{"compound": "alpha-GaN", "system": "P_N–H_i complex, charge 0, spin 1/2, about Cs symmetry, nucleus: Ga with 3 N at 1.93 to 1.94 Å and 1 P at 2.27 Å, 3.95 Å from the atom with the most spin", "method": "r2SCAN on HSE06 geometries", "remark": "this charge is never the stable one", "⁶⁹Ga quadrupolar coupling constant CQ [MHz]": 11.5, "atomic spin population (Voronoi partitioning) [electrons]": 0.129}
{"compound": "beta-Ga2O3", "system": "Zn_Ga, charge 0, spin 1/2, on the Ga site with 4 O at a mean 1.84 Å, about Cs symmetry, nucleus: Ga with 6 O at 1.88 to 2.10 Å, 4.35 Å from the atom with the most spin, mean of 2 alike", "method": "HSE", "remark": "the sign means little, as η is near 1", "⁶⁹Ga quadrupolar coupling constant CQ [MHz]": 16.4, "EFG asymmetry parameter η": 0.99}